crystal & system & theory & remark & result \\
\hline
aqueous cleavage of the Zn-O bond of Zn(OH)(H2O)2-OSn(OH)3 (a cluster model of an oxide of In, Ga, Zn or Sn, such as IGZO or ITO) by H2O2 (keeping its O-O bond) & 3 further explicit waters, etchant at 1 mol/L, an alternative to the lowest path found, a path on which the metal first binds the new group & ωB97M-V/SMD//B3LYP-D4 & this method missed its lab check; rough, as a constrained structure stands in for a saddle; the metal has fewer neighbors than in many solids, so may react far more easily than its film; the metal may hold too few waters; ωB97M-V's barriers on metals are below measured ones; forms with a further bridge, which can be much lower, were left out & Gibbs free energy barrier at 25 °C (largest rise from the reactants or any preceding minimum) 35.3 kJ mol⁻¹ \\
wet-chemical oxidation by aqueous HO$_2$⁻ of the Si-Si bond of SiH(OH)-Si on a Si(100)-like edge of a 10-atom Si cage cluster passivated with H & 3 further explicit waters, etchant at 1 mol/L, multistep oxidation & PBE0-D3(BJ)/SMD//B3LYP-D4 & this method missed its lab check & Gibbs free energy barrier at 25 °C (largest rise from the reactants or any preceding minimum) 44.9 kJ mol⁻¹; base-10 logarithm of the per-bond Eyring rate in s⁻¹ at 25 °C and an etchant concentration of 1 mol L⁻¹ 4.9 \\
Si-O bond-breaking step in wet etching of low-k OSG (modeled by the Si(CH$_3$)$_3$-OH cluster) by aqueous F⁻ & 3 further explicit waters, etchant at 1 mol/L, associative path & DLPNO-CCSD(T)/CBS//B3LYP-D4 plus ωB97M-V/SMD solvation & this method missed its lab check & Gibbs free energy barrier at 25 °C (largest rise from the reactants or any preceding minimum) 101.3 kJ mol⁻¹; base-10 logarithm of the per-bond Eyring rate in s⁻¹ at 25 °C and an etchant concentration of 1 mol L⁻¹ -5.0 \\
aqueous oxidation of the Ge-Ge bond of Ge(GeH3)(SiH3)(OH)-GeH3 (a cluster model of SiGe) by HO2⁻ & 3 further explicit waters, etchant at 1 mol/L, an alternative to the lowest path found, multistep oxidation & ωB97M-V/SMD//B3LYP-D4 & this method missed its lab check; rough, as a constrained structure stands in for a saddle; ωB97M-V's barriers for Ge and SiGe are far above those from measured etch rates & Gibbs free energy barrier at 25 °C (largest rise from the reactants or any preceding minimum) 86.1 kJ mol⁻¹ \\
HF/HCl-induced Si–O scission in Si(OSiH$_3$)$_3$-OH (a cluster mimicking SiO$_2$) in aqueous medium & 3 further explicit waters, etchant at 1 mol/L, its parts already together, associative path & LC-ωPBE-D3(BJ)/SMD//B3LYP-D4 & this method missed its lab check & Gibbs free energy barrier at 25 °C (largest rise from the reactants or any preceding minimum) 69.2 kJ mol⁻¹; log10 of the reaction rate per bond in 1/s from the Eyring equation at 25 °C with the preassociated etchant complex at 1 M 0.7 \\
aqueous cleavage of the Si-N bond of Si(NH2)2(OH)-NHSiH3 (a cluster model of silicon nitride) by water (helped by acetic acid) & 3 further explicit waters, etchant at 1 mol/L, an alternative to the lowest path found, associative path & ωB97M-V/C-PCM//B3LYP-D4 & this method missed its lab check; ωB97M-V's Si-N barriers are far below those from measured etch rates & Gibbs free energy barrier at 25 °C (largest rise from the reactants or any preceding minimum) 65.9 kJ mol⁻¹ \\
Si-O bond breaking by H$_2$F$_3$⁻(aq) in SiO$_2$ modeled as a Si(OH)$_3$-OSiH$_3$ cluster & 3 further explicit waters, etchant at 1 mol/L, an alternative to the lowest path found, associative path & LC-ωPBE-D3(BJ)/SMD//B3LYP-D4 & this method missed its lab check & Gibbs free energy barrier at 25 °C (largest rise from the reactants or any preceding minimum) 56.1 kJ mol⁻¹ \\
HF attack on a Si(OH)$_3$-OSi(OSiH$_3$)$_3$ cluster representing SiO$_2$ with Si–O bond rupture in aqueous medium & 3 further explicit waters, etchant at 1 mol/L, an alternative to the lowest path found, associative path & ωB97M-V/SMD//B3LYP-D4 & this method missed its lab check & Gibbs free energy barrier at 25 °C (largest rise from the reactants or any preceding minimum) 59.9 kJ mol⁻¹ \\
H$_3$PO$_4$-aided reaction of Si(NHSiH$_3$)$_3$-NH$_2$ (SiN cluster model) with liquid water to break the Si-N bond & 3 further explicit waters, etchant at 1 mol/L, associative path & ωB97M-V/SMD//B3LYP-D4 & this method missed its lab check; ωB97M-V's Si-N barriers are far below those from measured etch rates & Gibbs free energy barrier at 25 °C (largest rise from the reactants or any preceding minimum) 54.0 kJ mol⁻¹; base-10 logarithm of the per-bond Eyring rate in s⁻¹ at 25 °C and an etchant concentration of 1 mol L⁻¹ 3.3 \\
wet-etch step in which aqueous F⁻ with NH$_4$⁺ cleaves the Si-Si bond of Si(SiH$_3$)(OH)$_2$-SiH$_3$ (cluster model of Si) & 3 further explicit waters, etchant at 1 mol/L, its parts already together, associative path & ωB97M-V/C-PCM//B3LYP-D4 & this method missed its lab check & Gibbs free energy barrier at 25 °C (largest rise from the reactants or any preceding minimum) 37.9 kJ mol⁻¹; log10 of the reaction rate per bond in 1/s from the Eyring equation at 25 °C with the preassociated etchant complex at 1 M 6.2 \\
aqueous cleavage of the Si-O bond of Si(CH3)3-OSiH3 (a cluster model of a low-k organosilicate) by NH2OH (by its O) & 3 further explicit waters, etchant at 1 mol/L, associative path & LC-ωPBE-D3(BJ)/SMD//B3LYP-D4 & this method missed its lab check & Gibbs free energy barrier at 25 °C (largest rise from the reactants or any preceding minimum) 110.5 kJ mol⁻¹; base-10 logarithm of the per-bond Eyring rate in s⁻¹ at 25 °C and an etchant concentration of 1 mol L⁻¹ -6.6 \\
hydrolysis of the Si–Sn bond in the SiGeSn cluster model SiF$_3$-SnH$_3$ by H2O in aqueous solution & 3 further explicit waters, in pure water, associative path & DLPNO-CCSD(T)/CBS//B3LYP-D4 plus ωB97M-V/SMD solvation & this method missed its lab check & Gibbs free energy barrier at 25 °C (largest rise from the reactants or any preceding minimum) 65.4 kJ mol⁻¹; log₁₀(k$_{TST}$/s⁻¹) per bond (pure H₂O, 25 °C) 1.3 \\
the aqueous cleavage of the In-O bond of [In(OH)3-OSi(OH)3]⁻ (a cluster model of a silicate of In) by H2O2 (keeping its O-O bond) & 3 further explicit waters, etchant at 1 mol/L, an alternative to the lowest path found, a path on which the metal first binds the new group & PBE0-D3(BJ)/SMD//B3LYP-D4 & this method missed its lab check; the metal has fewer neighbors than in many solids, so may react far more easily than its film; the metal may hold too few waters; ωB97M-V's barriers on metals are below measured ones; forms with a further bridge, which can be much lower, were left out & Gibbs free energy barrier at 25 °C (largest rise from the reactants or any preceding minimum) 39.9 kJ mol⁻¹ \\
Si–Si scission by aqueous HF/CH3COOH in Si(SiH$_3$)F$_2$-SiH$_3$ (Si cluster model) & 3 further explicit waters, etchant at 1 mol/L, its parts already together, an alternative to the lowest path found, associative path & PBE0-D3(BJ)/SMD//B3LYP-D4 & this method missed its lab check & Gibbs free energy barrier at 25 °C (largest rise from the reactants or any preceding minimum) 83.0 kJ mol⁻¹ \\
the aqueous cleavage of the Si-Si bond of SiH(SiH3)2-SiH3 (a cluster model of silicon) by HF with HCl & 3 further explicit waters, etchant at 1 mol/L, its parts already together, direct path with no adduct & r2SCAN-D4/SMD//B3LYP-D4 & this method missed its lab check & Gibbs free energy barrier at 25 °C (largest rise from the reactants or any preceding minimum) 131.5 kJ mol⁻¹; log10 of the reaction rate per bond in 1/s from the Eyring equation at 25 °C with the preassociated etchant complex at 1 M -10.2 \\
Ge–H bond cleavage in the germanium cluster model GeH(GeH$_3$)$_2$-H by OH⁻ in aqueous solution & 1 further explicit water, etchant at 1 mol/L, an alternative to the lowest path found, direct path with no adduct & ωB97M-V/SMD//B3LYP-D4 & this method missed its lab check; with so few waters the separated reactants lie too high, so the etchant seems too reactive; ωB97M-V's barriers for Ge and SiGe are far above those from measured etch rates & Gibbs free energy barrier at 25 °C (largest rise from the reactants or any preceding minimum) 113.1 kJ mol⁻¹ \\
Ge-H oxidation of the Ge model cluster Ge(GeH$_3$)(OH)$_2$-H by HO$_2$⁻(aq) & 3 further explicit waters, etchant at 1 mol/L, multistep oxidation & LC-ωPBE-D3(BJ)/SMD//B3LYP-D4 & this method missed its lab check; ωB97M-V's barriers for Ge and SiGe are far above those from measured etch rates & Gibbs free energy barrier at 25 °C (largest rise from the reactants or any preceding minimum) 131.8 kJ mol⁻¹; base-10 logarithm of the per-bond Eyring rate in s⁻¹ at 25 °C and an etchant concentration of 1 mol L⁻¹ -10.3 \\
aqueous-phase Si–C scission by F⁻ in the Si(OH)$_3$-CH$_2$SiH$_3$ cluster model of SiC or SiCO & no further explicit waters, etchant at 1 mol/L, associative path & ωB97M-V/C-PCM//B3LYP-D4 & this method missed its lab check; B3LYP-D4 and ωB97M-V disagree, so the saddle may be misplaced; with so few waters the separated reactants lie too high, so the etchant seems too reactive & Gibbs free energy barrier at 25 °C (largest rise from the reactants or any preceding minimum) 83.6 kJ mol⁻¹; base-10 logarithm of the per-bond Eyring rate in s⁻¹ at 25 °C and an etchant concentration of 1 mol L⁻¹ -1.8 \\
aqueous cleavage of the Si-Si bond of SiH(NH2)2-SiH3 (a cluster model of silicon-rich nitride) by OH⁻ & 3 further explicit waters, etchant at 1 mol/L, associative path & PBE0-D3(BJ)/SMD//B3LYP-D4 & this method missed its lab check & Gibbs free energy barrier at 25 °C (largest rise from the reactants or any preceding minimum) 46.0 kJ mol⁻¹; base-10 logarithm of the per-bond Eyring rate in s⁻¹ at 25 °C and an etchant concentration of 1 mol L⁻¹ 4.7 \\
aqueous oxidation of the Si-C bond of Si(OH)3-CH2SiH3 (a cluster model of SiC or SiCO) by H2O2 with F⁻ & 3 further explicit waters, etchant at 1 mol/L, its parts already together, multistep oxidation & ωB97M-V/SMD//B3LYP-D4 & this method missed its lab check & Gibbs free energy barrier at 25 °C (largest rise from the reactants or any preceding minimum) 156.6 kJ mol⁻¹; log10 of the reaction rate per bond in 1/s from the Eyring equation at 25 °C with the preassociated etchant complex at 1 M -14.6 \\
aqueous-phase oxidation of Ge(SiH$_3$)$_3$-SiH$_3$ (a model cluster for SiGe) with H$_2$O$_2$ at the Ge-Si bond & 3 further explicit waters, etchant at 1 mol/L, an alternative to the lowest path found, multistep oxidation & PBE0-D3(BJ)/SMD//B3LYP-D4 & this method missed its lab check; ωB97M-V's barriers for Ge and SiGe are far above those from measured etch rates & Gibbs free energy barrier at 25 °C (largest rise from the reactants or any preceding minimum) 111.4 kJ mol⁻¹ \\
the aqueous cleavage of the Sn-O bond of Sn(OH)3-OSi(OH)3 (a cluster model of a silicate of Sn) by HF2⁻ & 3 further explicit waters, etchant at 1 mol/L, a path on which the metal first binds the new group & ωB97M-V/C-PCM//B3LYP-D4 & this method missed its lab check; the metal has fewer neighbors than in many solids, so may react far more easily than its film; the metal may hold too few waters; ωB97M-V's barriers on metals are below measured ones; forms with a further bridge, which can be much lower, were left out & Gibbs free energy barrier at 25 °C (largest rise from the reactants or any preceding minimum) 54.1 kJ mol⁻¹; base-10 logarithm of the per-bond Eyring rate in s⁻¹ at 25 °C and an etchant concentration of 1 mol L⁻¹ 3.3 \\
oxidative attack of H$_2$O$_2$ on the Si–Si bond of SiH(OH)$_2$–SiH$_3$ (a cluster representing silicon) in water & 3 further explicit waters, etchant at 1 mol/L, an alternative to the lowest path found, multistep oxidation & ωB97M-V/C-PCM//B3LYP-D4 & this method missed its lab check & Gibbs free energy barrier at 25 °C (largest rise from the reactants or any preceding minimum) 93.9 kJ mol⁻¹ \\
HF attack on AlF$_2$(H$_2$O)$_3$-F with Al–F cleavage in water & 3 further explicit waters, etchant at 1 mol/L, a path on which the metal first binds the new group & ωB97M-V/C-PCM//B3LYP-D4 & this method missed its lab check; ωB97M-V's barriers on metals are below measured ones & Gibbs free energy barrier at 25 °C (largest rise from the reactants or any preceding minimum) 26.9 kJ mol⁻¹; base-10 logarithm of the per-bond Eyring rate in s⁻¹ at 25 °C and an etchant concentration of 1 mol L⁻¹ 8.1 \\
SiH$_3$-SnH$_3$ + CH3C(O)OOH reaction in water (Si-Sn bond oxidation, cluster model of SiGeSn) & 3 further explicit waters, etchant at 1 mol/L, one-step oxidation & ωB97M-V/C-PCM//B3LYP-D4 & this method missed its lab check & Gibbs free energy barrier at 25 °C (largest rise from the reactants or any preceding minimum) 117.1 kJ mol⁻¹; base-10 logarithm of the per-bond Eyring rate in s⁻¹ at 25 °C and an etchant concentration of 1 mol L⁻¹ -7.7 \\
F⁻ attack on a SiF$_3$-OSi(OSiH$_3$)$_3$ cluster representing SiO$_2$ with Si–O bond rupture in aqueous medium & 3 further explicit waters, etchant at 1 mol/L, associative path & r2SCAN-D4/SMD//B3LYP-D4 & this method missed its lab check & Gibbs free energy barrier at 25 °C (largest rise from the reactants or any preceding minimum) 32.0 kJ mol⁻¹; base-10 logarithm of the per-bond Eyring rate in s⁻¹ at 25 °C and an etchant concentration of 1 mol L⁻¹ 7.2 \\
Si(OSiH$_3$)$_2$(OH)-NHSiH$_3$ + HF$_2$⁻ reaction in water (Si–N cleavage, silicon oxynitride cluster model) & 3 further explicit waters, etchant at 1 mol/L, associative path & ωB97M-V/C-PCM//B3LYP-D4 & this method missed its lab check; a lower path may exist; ωB97M-V's Si-N barriers are far below those from measured etch rates & Gibbs free energy barrier at 25 °C (largest rise from the reactants or any preceding minimum) 65.0 kJ mol⁻¹; base-10 logarithm of the per-bond Eyring rate in s⁻¹ at 25 °C and an etchant concentration of 1 mol L⁻¹ 1.4 \\
Si-O bond breaking by OH⁻(aq) in SiO$_2$ modeled as a Si(OH)$_3$-OSi(OH)$_3$ cluster & no further explicit waters, etchant at 1 mol/L, associative path & ωB97M-V/C-PCM//B3LYP-D4 & this method missed its lab check; with so few waters the separated reactants lie too high, so the etchant seems too reactive & Gibbs free energy barrier at 25 °C (largest rise from the reactants or any preceding minimum) 40.7 kJ mol⁻¹; base-10 logarithm of the per-bond Eyring rate in s⁻¹ at 25 °C and an etchant concentration of 1 mol L⁻¹ 5.7 \\
the aqueous cleavage of the Zr-O bond of Zr(OH)2F-OZr(OH)3 (a cluster model of ZrO2) by water & 3 further explicit waters, in pure water, hydrolysis & ωB97M-V/C-PCM//B3LYP-D4 & this method missed its lab check; the metal has fewer neighbors than in many solids, so may react far more easily than its film; the metal may hold too few waters; ωB97M-V's barriers on metals are below measured ones; forms with a further bridge, which can be much lower, were left out & Gibbs free energy barrier at 25 °C (largest rise from the reactants or any preceding minimum) 71.3 kJ mol⁻¹; log₁₀(k$_{TST}$/s⁻¹) per bond (pure H₂O, 25 °C) 0.3 \\
Si cluster model Si(SiH$_3$)F$_2$-H undergoing Si-H oxidation by H$_2$O$_2$ in water & 3 further explicit waters, etchant at 1 mol/L, multistep oxidation & LC-ωPBE-D3(BJ)/SMD//B3LYP-D4 & this method missed its lab check & Gibbs free energy barrier at 25 °C (largest rise from the reactants or any preceding minimum) 116.1 kJ mol⁻¹; base-10 logarithm of the per-bond Eyring rate in s⁻¹ at 25 °C and an etchant concentration of 1 mol L⁻¹ -7.5 \\
aqueous-phase scission of the Si-O linkage by HF$_2$⁻ in the Si(CH$_3$)(OH)$_2$-OH cluster representing an organosilicate low-κ dielectric & 3 further explicit waters, etchant at 1 mol/L, associative path & ωB97M-V/C-PCM//B3LYP-D4 & this method missed its lab check & Gibbs free energy barrier at 25 °C (largest rise from the reactants or any preceding minimum) 66.9 kJ mol⁻¹; base-10 logarithm of the per-bond Eyring rate in s⁻¹ at 25 °C and an etchant concentration of 1 mol L⁻¹ 1.1 \\
the aqueous cleavage of the P-F bond of [PH(O)2-F]⁻ by OH⁻ & 3 further explicit waters, etchant at 1 mol/L, direct path with no adduct & DLPNO-CCSD(T)/CBS//B3LYP-D4 plus ωB97M-V/SMD solvation & this method missed its lab check; continuum solvation is poor at so high a charge & Gibbs free energy barrier at 25 °C (largest rise from the reactants or any preceding minimum) 90.2 kJ mol⁻¹; base-10 logarithm of the per-bond Eyring rate in s⁻¹ at 25 °C and an etchant concentration of 1 mol L⁻¹ -3.0 \\